First-principles data

Crystal & Functional & Remark & Result \\
\hline
Cl on S's site in free-standing monolayer WS2 (2H) under 4% biaxial tension & rev-vdW-DF2 & depends on the cell's size; not checked against measurements & E_f (q = 0) relative to Cl₂ gas and α-S 1.21 eV \\
Zr on W's site beside O on Se's site in free-standing monolayer 2H-WSe2 & r2SCAN+rVV10 & a lower bound, as the guest's own compounds aren't counted; not checked against measurements & E_f(q = 0) (W-rich, Zr from hcp Zr, O from O₂ gas) -4.24 eV; E_f(q = 0) (Se-rich, Zr from hcp Zr, O from O₂ gas) -5.05 eV \\
vanadium on Mo's site beside O on S's site in free-standing monolayer 2H-MoS2 & r2SCAN+rVV10 & a lower bound, as the guest's own compounds aren't counted; not checked against measurements & formation energy of the neutral defect in the Mo-rich limit, with V and O chemical potentials taken from bcc V and gaseous O₂ -2.72 eV; formation energy of the neutral defect in the S-rich limit, with V and O chemical potentials taken from bcc V and gaseous O₂ -4.10 eV \\